DFT results

HSE06 hybrid DFT run on Te₂Th (space group P3̄m1, No. 164) finished: calculated energy gap = 1.97 eV
r2SCAN meta-GGA run on Ca2PbTiSi2O10 (space group P-1) finished: K0 = 125 GPa
r2SCAN meta-GGA run on Ni2Cu3Bi (space group P4/nmm) finished: shear modulus of elasticity = 27 GPa, elastic modulus = 69 GPa
r2SCAN meta-GGA run on F₇HfRh (space group P2₁/c, No. 14) finished: heat of formation = -3.02 eV per atom
r2SCAN meta-GGA run on Al₂Fe₃Si₃ (space group P1̄, No. 2) finished: magnetic moment = 0.00 μB/atom
r²SCAN+rVV10 run on CaNNaOSn (space group R3m, No. 160) finished: cell volume per atom = 16.1 Å3/atom
r2SCAN meta-GGA run on AuCsCu₅P₂ (space group P4/nmm, No. 129) finished: cell volume per atom = 18.8 Å3/atom
r2SCAN meta-GGA run on FeN₂Si (space group Pna2₁, No. 33) finished: maximum local moment m_max = 3.09 μ_B, magnetization = 0.00 T, FM stabilisation energy against the most favourable competing order = -73 meV per magnetic atom